Crystal; Symmetry; System; Theory; Remark; Result
RbSb2Se4; P-1, #2; -; hybrid DFT (HSE06); -; "computed width of the largest electronic gap close to EF 1.737 eV; computed HOMO-LUMO gap 1.737 eV"
MnAu4Ag; P4/mmm; -; MACE-MPA-0 (machine-learned potential); not the ground state; "elastic stiffness constant C44 44.58 GPa; VRH Poisson's ratio 0.413"
Ge4SSe3; -; substitutional tellurium on the selenium site (site 1 of 2) in a sheet, 16.7% Te; WC; -; ionization potential (IP) 4.29 eV
TaNiP (tantalum nickel phosphide); Pnma, #62; neutral tantalum vacancy, 24-atom cell, from the pure elements; DFT (PBEsol); -; defect formation enthalpy ΔHf 1.60 eV
Mn3SiC; I4/mcm, #140; -; DFT (r2SCAN); -; magnetization M 1.44 μ_B/atom
Ba5AgZn4 intermetallic; P4/mmm, #123; (110) facet, 11.3 Å film; optB88-vdW; -; near-Fermi-level density of states (DOS, window half-width ≈ 0.2 eV) 0.847 states/eV per atom
Zn5STe4; Imm2; (100) surface, 4.2 Å film; DFT (PBEsol); -; ionization potential (IP) 5.52 eV
Co2Ni intermetallic; I4/mmm, #139; -; DFT (PBEsol); -; magnetization M 1.32 μ_B/atom
TaNi6Cu5; P2/m; -; DFT (r2SCAN); -; near-Fermi-level density of states (DOS, window half-width ≈ 0.4 eV) 0.613 states/eV per atom
HfSnGe2O8 (010) surface; Cmmm, #65; 9.9 Å film; HISS+SOC; -; computed Eg^dir 4.204 eV
SrPd6In6 intermetallic; C2/m, #12; neutral native palladium interstitial, 26-atom cell, from the pure elements; AM05; doubtful: it includes the strain energy of another functional's geometry; defect formation enthalpy ΔHf 0.70 eV
Ru2RhCoAl4 intermetallic; R3m, #160; -; SevenNet-0 (machine-learned potential); -; lowest q = 0 optical phonon frequency ν_opt (minus sign if imaginary) 82.64 cm-1
La3InGa intermetallic; Fmmm, #69; -; hybrid DFT (HSE06); doubtful: it includes the strain energy of another functional's geometry; formation energy -0.55 eV atom⁻¹
SnGe; P21; (100) surface, 12.6 Å film, hydrogen-capped; DFT (r2SCAN); -; ionization potential (IP) 4.94 eV
YAlSi (yttrium aluminum silicide); P31m, #157; neutral silicon vacancy (next to 3 Al and 6 Y), 27-atom cell; hybrid DFT (HSE06); -; near-Fermi-level density of states (DOS, window half-width ≈ 0.4 eV) 0.418 states/eV per atom
Ca4MgAg5 intermetallic; P4/mmm, #123; -; BEEF-vdW; -; near-Fermi-level density of states (DOS, window half-width ≈ 0.4 eV) 0.568 states/eV per atom
Pt5Pd3; P4/mmm; (110) surface, 9.8 Å film; EAM (force field); -; E_surf 2.07 J/m²
Hf3RuZn2 intermetallic; P4/mmm, #123; (110) facet, 4.6 Å film; r²SCAN+SOC; doubtful: it includes the strain energy of another functional's geometry; E_surf 1.97 J/m²
Rb2MnHgCl6; R-3; neutral Rb vacancy, 30-atom cell; DFT (r2SCAN); not the ground state; "computed width of the largest electronic gap close to EF 0.616 eV; computed HOMO-LUMO gap 0.000 eV"
Fe2Co2Ge (iron cobalt germanide); R-3m, #166; (0001) facet, 4.1 Å film; MACE-MPA-0 (machine-learned potential); -; E_surf 2.38 J/m²
TiAuZn2 intermetallic; -; film with its surfaces parallel to the (110) planes, about 9 Å thick, with Mg for the outermost Zn; DFT (PBEsol); -; vacuum work function 4.11 eV
MgAuIn intermetallic; F-43m, #216; (110) facet, 6.8 Å film; DFT (r2SCAN); -; vacuum work function 4.10 eV
La2Ni4AgP3 (lanthanum nickel silver phosphide); P-4m2, #115; neutral silver on the nickel site (site 1 of 3), 30-atom cell, from the pure elements; DFT (r2SCAN); -; defect formation enthalpy ΔHf 1.14 eV
MgScCu2 intermetallic; Fm-3m, #225; (110) facet, 6.7 Å film; DFT (PBEsol); -; E_surf 1.36 J/m²